When Zn₂SO₄ [P2/c, No. 13] (+0.75% equibiaxial strain in (001)) is calculated with PBE+D3(BJ), the mean electron mass is 0.39 electron masses.

When OICl [R3̄, No. 148] is calculated with r²SCAN+rVV10, the mean electron mass is 0.67 electron masses.